First-principles data

Compound & Symmetry & System & Functional & Computed minimum direct band gap [eV] \\
\hline
AlInO$_{3}$ & #161 & under biaxial strain of +0.5% in the (10$\bar{1}$0) plane & LDA & 2.162 \\